NbOI₂-type NbOCl₂ monolayer, at +2% strain along the metal-oxygen chain axis with the other axis held, relaxed from a polar start
functional: r2SCAN
remark: not checked against measurements
2D stress along the metal-oxygen chain axis (positive if tensile): 1.83 N/m
2D stress along the halogen-bridged axis (positive if tensile): 0.12 N/m

an NbOI2-type monolayer of NbOI2, at +2% strain along the metal-oxygen chain axis with the other axis held, relaxed from a polar start
functional: r2SCAN+rVV10
remark: not checked against measurements
2D stress along the metal-oxygen chain axis (positive if tensile): 1.62 N/m
2D stress along the halogen-bridged axis (positive if tensile): 0.10 N/m